{"compound": "CsCl-type TiRu", "system": "-1.5% uniaxial strain along [111]", "method": "DFT (PBEsol)", "average DOS within approximately ±0.2 eV of the Fermi level [states/eV per atom]": 0.253, "average electron speed at the Fermi level [10⁵ m/s]": 7.376, "elastic strain energy [meV per atom]": 2.673, "uniaxial stress (tension positive) [GPa]": -3.832}
{"compound": "Pb3WO6", "space_group": "Fm-3m", "method": "r2SCAN meta-GGA", "atomic volume [Å3/atom]": 16}